| compound | theory | result |
|---|---|---|
| cubic CaF2(111)/cubic ThO2(111) interface | r²SCAN+rVV10 with HSE06 band edges | hole barrier from CaF2 into ThO2 -2.58 eV; electron barrier from ThO2 into CaF2 0.879 eV |
| tetragonal Ca3BN3(110) with a hexagonal Re(10-11) overlayer | r²SCAN+rVV10 | shortest distance across the interface 1.92 Å; dipole-induced potential shift at the interface 3.41 eV |